{"compound": "KNi3SbO6", "space_group": "C2/m", "method": "r²SCAN+U", "density [g/cm³]": 5.45, "energy above competing phases [meV/atom]": 42}
{"compound": "Ti3Au3C2", "space_group": "P63/mmc", "method": "r2SCAN meta-GGA", "density [g/cm³]": 11.25, "energy above competing phases [meV/atom]": -7, "cohesive energy [eV/atom]": 5.63, "states at Fermi level [per eV per atom]": 0.34}
{"compound": "Ba7Ga2Bi", "space_group": "Cmc21", "method": "r²SCAN+rVV10", "density [g/cm³]": 4.70, "energy above competing phases [meV/atom]": 42, "cohesive energy [eV/atom]": 2.89, "states at Fermi level [per eV per atom]": 0.35}
{"compound": "CaSc8SiS10", "space_group": "P-1", "method": "r2SCAN meta-GGA", "density [g/cm³]": 3.07, "energy above competing phases [meV/atom]": 41, "cohesive energy [eV/atom]": 5.50, "states at Fermi level [per eV per atom]": 0.26}
{"compound": "Cs4Hf5O12", "space_group": "P-3m1", "method": "r²SCAN+rVV10", "density [g/cm³]": 7.66, "energy above competing phases [meV/atom]": 53, "cohesive energy [eV/atom]": 6.55}
{"compound": "CuAl3P2Se2", "space_group": "P-4m2", "method": "r²SCAN+rVV10", "density [g/cm³]": 3.63, "energy above competing phases [meV/atom]": 6, "cohesive energy [eV/atom]": 4.21}
{"compound": "lanthanum dioxymonocyanamide", "space_group": "P-3m1", "method": "r2SCAN meta-GGA", "density [g/cm³]": 4.99, "energy above competing phases [meV/atom]": -67, "cohesive energy [eV/atom]": 6.72}
{"compound": "GdY2Sc2ZrO8(O2)2", "space_group": "Cm", "method": "PBE0", "density [g/cm³]": 5.48, "energy above competing phases [meV/atom]": 166}
{"compound": "TlPb3HfNb3O13", "space_group": "R3", "method": "r2SCAN meta-GGA", "density [g/cm³]": 8.03, "cohesive energy [eV/atom]": 5.98}
{"compound": "Nb2Mo4PdHg5C4", "space_group": "R-3m", "method": "r2SCAN meta-GGA", "density [g/cm³]": 11.84, "energy above competing phases [meV/atom]": 129, "cohesive energy [eV/atom]": 4.64, "states at Fermi level [per eV per atom]": 0.43}
{"compound": "Lu7InNb8O31", "space_group": "P1", "method": "r2SCAN meta-GGA", "density [g/cm³]": 7.52, "cohesive energy [eV/atom]": 6.92}
{"compound": "Mn3B4", "space_group": "Immm", "method": "r2SCAN meta-GGA", "density [g/cm³]": 6.07, "energy above competing phases [meV/atom]": 20, "cohesive energy [eV/atom]": 5.31, "states at Fermi level [per eV per atom]": 0.26, "lab value": "density = 6.12 g/cm³"}